With rev-vdW-DF2//r²SCAN+rVV10, we obtain for the reaction Ru(tmm)(CO)3 → Ru(tmm)(CO)2* + CO (Ru(tmm)(CO)3 = tricarbonyl(trimethylenemethane)ruthenium) at a full inhibitor layer of acetylacetone (enol) (bound by Hacac + OH* → C5H7O2* + H2O; 2.8 per nm²), less one molecule per cell, on model of the native oxide film on cobalt, wurtzite CoO(0001) with bridging OH at a surface density of 5.7 nm⁻² (in-plane cell area 1.40 nm²) (remark: not checked against measurements; from a constrained structure, not a true saddle; this method nearly closes the oxide's gap) a TS energy relative to separated reactants of 1.24 eV, a barrier height measured from the adsorbed state of 1.72 eV and a transition-state destabilization by the inhibitor (positive if raised), inhibited minus uninhibited surface at their respective best sites of 0.33 eV.
Calculations on slip by 1/3[-12-10] on (10-10) in InAs (space group P63mc, #186) (interplanar spacing 2.49 Å at the slip plane) with PBEsol on r²SCAN geometries (remark: not checked against measurements) yield an unstable stacking energy, atoms relaxed only perpendicular to the fault plane of 753 mJ/m².
Calculations on an isolated pair of neutral Na and Mn atoms (lowest electronic state found, the interaction energy over the bare nuclei's repulsion) with scalar-relativistic r²SCAN (remark: not checked against measurements) yield a screening function Φ(R = 0.45 Å) of 0.0883, a screening function Φ(R = 0.5 Å) of 0.0710, a screening function Φ(R = 0.6 Å) of 0.0482, a screening function Φ(R = 0.7 Å) of 0.0349, a screening function Φ(R = 0.8 Å) of 0.0261 and a screening function Φ(R = 0.9 Å) of 0.0193.
Calculations on NH2(ads) on Pt(111) (slab cell with a surface area of 1.29 nm²) with rev-vdW-DF2 (remark: the surface itself rearranges; at best metastable in rev-vdW-DF2) yield a ΔEf per adsorbate at 14.0 nm^-2 vs. NH3(g) and H2(g), mean of 0.69 eV.
With PBE0-D3(BJ)//ωB97X-D3(BJ), we obtain for the gas-phase dissociative ionization e⁻ + SnMeF3 → SnF3 + CH3⁺ + 2 e⁻ (remark: not checked against measurements) a thermochemical threshold at 0 K of 12.95 eV.
Calculations on H2O + Ge(OH)(SiH3)3 → Ge(OH)2(SiH3)2 + SiH4 (in water) (1 M undissociated species in pure water, implicit solvent only) with ωB97M-V/SMD//B3LYP-D4 (remark: checked against only a few measurements) yield a change in Gibbs energy on reaction at 25 °C of -26.0 kJ mol⁻¹ and a ΔE_elec of reaction of -8.1 kJ mol⁻¹.
With r²SCAN+rVV10, we obtain for the reaction Ru(C6H6)(chd) → Ru(chd)* + C6H6* (Ru(C6H6)(chd) = (benzene)(1,3-cyclohexadiene)ruthenium) on bare Co(0001) (0.84 nm² cell) (remark: not checked against measurements) a reaction energy with the products still adsorbed and the surface annealed, referenced to the separated reactants of -2.65 eV.
Calculations on Ti_2 cluster on the clean MgO(100) surface (minimum-energy configuration found, non-reacted with the surface) with rev-vdW-DF2 (remark: the same calculation in r2SCAN+rVV10 missed its lab check) yield a −E_form per atom of the adsorbed cluster, relative to isolated adatoms (positive = stable) of 0.88 eV, a binding energy of one atom to the rest of the adsorbed cluster, relative to an isolated adatom (positive if bound) of 1.77 eV, a formation energy per atom with respect to bulk metal of 2.72 eV and an average energy per atom needed to remove all atoms of the cluster from the surface to vacuum as free atoms of 2.66 eV.
Calculations on substitutional O at a top-layer Si site of Ni/Si-terminated NiSi(010) (shortest axis b, longest axis c, oxygen relaxes out of the lattice site) with rev-vdW-DF2 (remark: this method missed its lab check on pure metals; a host atom moved far off its site) yield an energy to replace one silicon atom with oxygen, using gaseous H2O minus H2 as the source and solid silicon as the sink of 0.86 eV and a seg. energy (ref. like site at depth 5.0 Å, negative favors this site) of -2.21 eV.
Calculations on a C atom (in C8H10O2Ru; bonded to 3 H and C; one of 2 alike) of the adsorbed product of the step Ru(dmbd)(CO)3 → Ru(dmbd)(CO)2* + CO (dmbd = 2,3-dimethylbutadiene) on NH2/NH-terminated β-Si3N4(0001) with 6.0 NH2 nm⁻² and 6.0 NH nm⁻² (surface coverage 0.67 nm⁻²) with r²SCAN ΔSCF on r²SCAN+rVV10 geometries (remark: not checked against measurements; the product may have lower forms) yield a core-level C 1s binding-energy shift (relative to C bonded to 3 H and C in gaseous Ru(dmbd)(CO)3) of -1.65 eV, an initial-state part of the C 1s shift (relative to C bonded to 3 H and C in gaseous Ru(dmbd)(CO)3) of -0.94 eV and a final-state (screening) part of the C 1s shift (relative to C bonded to 3 H and C in gaseous Ru(dmbd)(CO)3) of -0.71 eV.
With CCSD(T)//PBE0-D3(BJ), we obtain for the gas-phase reaction ReI4 → ReI3 + I (remark: a ground state's spin is unsure) a bond dissociation enthalpy, ΔH_298 of 200.8 kJ mol⁻¹.
With PBEsol on r²SCAN+rVV10 geometries, we obtain for an unsupported 4-cation-layer Hf0.5Zr0.5O2 (101) slab cleaved from the tetragonal P42/nmc phase (3.6 x 3.6 x 5.2 Å reference cell for hkl, interleaved Hf and Zr planes, uncovered surfaces) (remark: not checked against measurements) a surface energy γ (mean of both faces) of 1.21 J m⁻², an energy measured from that of the bulk P21/c monoclinic structure of 533.6 meV per cation, an E_rel of the parent crystal (reference: bulk monoclinic P21/c) of 106.6 meV per cation and an abs. face-to-face vacuum-level offset of 0.02 eV.
Calculations on 3C-SiC (space group F-43m) with 0.926% of the C atoms replaced by Al (4.5×10²⁰ cm⁻³) (periodically repeated neutral dopants, lattice constants fixed at the undoped r2SCAN values, no SOC) with LAK on r²SCAN geometries (remark: not checked against measurements) yield a spin magnetic moment per dopant atom of 1 μ_B, a magnetisation projected onto the Al atom of 0.14 μ_B and a magnetic moment on the atoms neighboring Al of 0.20 μ_B.
With LAK on r²SCAN geometries, we obtain for an O atom (bonded to 3 In; to 4 In without the defect; 2.46 Å from the defect) at an O vacancy holding two H (charge +2; as one H on metal and a hydroxyl; the missing O was bonded to 4 In; nearest metals In at 2.0 Å, In at 2.1 Å, In at 2.4 Å, In at 2.6 Å and In at 3.5 Å) in a-InZnO (In:Zn = 1:1) (remark: such values missed their lab check; a learned potential made the glass) an oxygen-17 quadrupolar coupling C_Q of 4.16 MHz.
With PBE0-D3(BJ), we obtain for the gas-phase reaction Li(iPr-amd) + H2O → Li(OH) + HiPr-amd (iPr-amd: N,N'-diisopropylacetamidinato) (remark: not checked against measurements; the saddle lies below the separated products; the reactants first form a complex; the barrier from the reactants' complex may be much higher) a single-step enthalpy barrier at 298 K from separated reactants of -70.1 kJ mol⁻¹ and an activation entropy at 298 K and 1 bar for a single step, relative to separated reactants of -158 J/(mol K).
Calculations on CeO2 (space group Fm-3m, #225) (fluorite, sheared on the (001) plane in the [110] direction, all other stresses relaxed to zero) with RPBE (remark: not checked against measurements; in r2SCAN an instability sets in before the peak) yield an engineering shear strain at peak shear stress of 24.5 %.
Calculations on the 12 Ga atoms in amorphous In-Ga-Zn oxide (In:Ga:Zn = 4:1:1) (defect-free, quenched sample 2) with LAK on r²SCAN geometries (remark: such values missed their lab check; a learned potential made the glass) yield a ⁷¹Ga C_Q magnitude averaged over all sites of 16.2 MHz, a mean absolute ⁷¹Ga C_Q of the 7 GaO4 sites of 17.2 MHz and a mean absolute ⁷¹Ga C_Q of the 5 GaO5 sites of 14.8 MHz.
With PBEsol + Landauer transport, we obtain for Zn on the Co site at the Σ11 (113)[1-10] symmetric tilt grain boundary of fluorite-structured CoSi2 (solute concentration per unit boundary area: 1.07 nm⁻²) (remark: the same calculation in r2SCAN missed its lab check on pure metals' clean boundaries; may not be converged) a ΔγGB (specific resistance change from the clean GB) of 0.37 fΩ m², a RA product of 2.25 fΩ m², an average probability of electron reflection of 64.5 % and an area-normalised Landauer conductance, G/A of 0.2874 ×10¹⁵ S/m².
With ωB97X-D3(BJ), we obtain for the product complex of the gas-phase protolysis Ir(C2H4)2Cp + CH3OH → Ir(C2H4)2(CH3O) + CpH (singlet) a d(Ir–C) for the bond broken by the reaction of 2.23 angstrom, a Mayer bond order of the Ir–C bond broken in the reaction of 1.09, a d(H–O) for the bond broken by the reaction of 4.82 angstrom, a Mayer bond order of the H–O bond broken in the reaction of 0.00, an Ir–O distance (bond formed in the reaction) of 1.97 angstrom and a MBO(Ir–O) for the bond formed during the reaction of 0.72.
Calculations on the aqueous Si(OH)3-OSiH3 + NH2O⁻ reaction (Si–O cleavage, SiO2 cluster model) (3 additional explicit water molecules, 1 M etchant, associative mechanism) with ωB97M-V/C-PCM//B3LYP-D4 (remark: this method missed its lab check) yield an effective activation Gibbs energy at 25 °C (maximum rise above the lowest preceding minimum, reactants included) of 58.9 kJ mol⁻¹ and a log₁₀(k_TST/s⁻¹) per bond (25 °C, [etchant] = 1 M) of 2.5.
Calculations on adsorbed CO on the Hf/N-terminated (100) surface of HfN (slab cell with a surface area of 1.03 nm²) with optB88-vdW//rev-vdW-DF2 (remark: not checked against measurements) yield a mean adsorption energy per adsorbate at 11.7 per nm² (negative values mean binding) of -1.02 eV, a mean adsorption energy per adsorbate at 13.6 per nm² (negative values mean binding) of -0.87 eV and a mean adsorption energy per adsorbate at 14.6 per nm² (negative values mean binding) of -0.79 eV.
Calculations on a Ti_i center in alpha-Al2O3 (space group R-3c, #167) (μi = μi(pure element) for every species) with HSE06 (remark: a lower state may be missing; a hybrid suits this metal reservoir poorly; not checked against measurements) yield a ΔEf(q = +2) with the Fermi energy at the VBM of -3.49 eV, a ΔEf(q = +1) with the Fermi energy at the VBM of 2.15 eV and a ΔEf(q = 0) with the Fermi energy at the VBM of 9.16 eV.
Calculations on a F_i center in zincblende Si0.5Ge0.5 (space group F-43m, #216) (ordered alloy, lowest-energy configuration for each charge state) with DD-r²SCAN (remark: the same atoms are lower as another defect; not checked against measurements) yield a relaxation volume (charge state +1, electron reservoir at the VBM) of 16.0 Å3, a relaxation volume at charge +1, Fermi level at the bottom of the conduction band of 13.4 Å3, a strain derivative of the defect formation energy, dE_f/dε, for biaxial tension in the (001) plane, q = +1, EF at the VBM of -112 meV/%, a rate of change of the formation energy with uniaxial-stress tensile strain along [110], q = +1, Fermi energy at the valence band edge, lowest value over orientations of -99 meV/% and an upper limit over orientations of the formation energy vs. tensile strain slope, uniaxial stress along [110], charge +1, Fermi energy at the valence band edge of -9 meV/%.
Calculations on the aqueous cleavage of the Si-O bond of Si(OSi(OH)3)2F-OSi(OH)3 (a cluster model of SiO2) by acid hydrolysis with H3O⁺ (3 additional explicit water molecules, 1 M etchant, associative mechanism) with LC-ωPBE-D3(BJ)/SMD//B3LYP-D4 (remark: this method missed its lab check; probably too high, as the hydronium must stay beside the bond) yield a reactant-complex free energy at 25 °C, referenced to the free reactants of 26.2 kJ mol⁻¹, an activation free energy from the separated reactants to the first transition state (Si–O bond formation) at 25 °C of 83.7 kJ mol⁻¹, a G_rel of the 1st intermediate (adduct, T = 25 °C, referenced to separated reactants) of 77.6 kJ mol⁻¹, a free energy of intermediate 2 (an adduct) with respect to the isolated reactants at 25 °C of 92.1 kJ mol⁻¹ and a product-complex free energy at 25 °C, referenced to the free reactants of 53.8 kJ mol⁻¹.